Computed values

We ran hybrid DFT (HSE06) on the Ga-O pair (Ga_Al–O_i) in corundum (aluminum(III) oxide) (charge +1, spin 1/2, about C1 symmetry, nucleus: Al with 6 O at 1.80 to 2.03 Å, 2.77 Å from the atom with the most spin) and found that its e²qQ/h of ²⁷Al is 4.74 MHz, its EFG asymmetry parameter η is 0.64 and its local spin population from Voronoi analysis is 0.001 electrons.
We ran r2SCAN on HSE06 geometries on Pt at the Al position in wurtzite aluminium nitride (No. 186) (charge +1, spin 1, about C3v symmetry, nucleus: Al with 4 N at 1.88 to 1.94 Å, 3.22 Å from the atom with the most spin, mean of 3 alike) and found that its e²qQ/h of ²⁷Al is 3.70 MHz and its local spin population from Voronoi analysis is 0.004 electrons.